Simulation summary

* K$_{7}$O$_{2}$I$_{2}$Br [I4/mmm, no. 139]: r2SCAN+rVV10 DOS effective mass m$_{d}$* of the conduction band 0.38 m_0, N$_{C}$ (300 K) 5.9e+18 per cm³, energy offset of the second conduction band from the first 0.75 eV, effective hole mass 2.1 m_0, valence-band density-of-states effective mass 5.3 m_0, effective density of states in the valence band at room temperature 3.1e+20 per cm³
* UOSeBr [R3m, no. 160]: r2SCAN+rVV10 magnetic polarization J 0.13 T